When Ti2InC MAX phase is calculated with r2SCAN, the electronic DOS at the Fermi energy is 0.28 per eV per atom.